{"compound": "Hf4Zn2In5", "space_group": "P2/m", "method": "r²SCAN", "mean Bader charge (Hf) [e]": 1.07, "mean Bader charge (Zn) [e]": -0.76, "mean Bader charge (In) [e]": -0.55}
{"compound": "Al2ZnTi9", "space_group": "P4/mmm, no. 123", "method": "r²SCAN", "states at the Fermi level per eV per atom of its element (Ti 3d)": 1.03, "states at the Fermi level per eV per atom of its element (Zn 3d)": 0.015, "states at the Fermi level per eV per atom of its element (Al 3p)": 0.15}
{"compound": "Ga3Zn4Ba2Ge", "space_group": "P-4m2, no. 115", "method": "r²SCAN", "mean Bader basin volume (Ba) [Å³]": 26.0, "mean Bader basin volume (Zn) [Å³]": 19.0, "mean Bader basin volume (Ga) [Å³]": 22.3, "mean Bader basin volume (Ge) [Å³]": 24.2}
{"compound": "AgZr6As2", "space_group": "P-62m, no. 189", "method": "r²SCAN", "interband ε2 (3 eV)": 13, "interband ε2 (5 eV)": 11}
{"compound": "ZnAg2Mg2", "space_group": "C2/m, no. 12", "method": "r²SCAN", "unscreened plasma energy of free electrons [eV]": 7.67, "least unscreened plasma energy over polarisations [eV]": 7.11, "lowest plasmon [eV]": 9.79, "plasmonic quality −ε1/ε2 at 633 nm": 0.54, "sunlight absorbed by an opaque piece [%]": 23, "daylight through a 10 nm film [%]": 19}
{"compound": "Ga2Ag2La", "space_group": "P4/nmm, no. 129", "method": "r²SCAN", "states at the Fermi level [per eV per atom]": 0.61}
{"compound": "PbO (lead monoxide)", "space_group": "Imm2, no. 44", "method": "r2SCAN+rVV10 shifted to the HSE06 gap", "refractive index at long wavelengths": 2.60, "electronic permittivity": 6.77, "refractive index at 589 nm": 2.92, "birefringence at long wavelengths": 0.156, "birefringence at 589 nm": 0.287, "onset of direct absorption at 1 per μm [eV]": 2.29, "measured": "PbO (litharge, P4/nmm): refractive index = 2.61 (average index, visible); PbO (phase not stated): size of the birefringence = 0.13"}
{"compound": "IrMg3", "space_group": "P63/mmc, no. 194", "method": "r²SCAN", "mean Bader charge (Mg) [e]": 1.49, "mean Bader charge (Ir) [e]": -4.46}